Calculated properties

We ran optB86b-vdW on SnSb4Se4 in P-3m1, No. 164 and found that its volumetric mass density is 6.07 g/cm^3, its energy relative to the most stable decomposition products is 5 meV atom⁻¹ and its density of states at the Fermi energy is 0.03 per eV per atom.
We ran r²SCAN+U on Cu6B12O25 in P1, No. 1 and found that its volumetric mass density is 4.04 g/cm^3 and its energy relative to the most stable decomposition products is 42 meV atom⁻¹.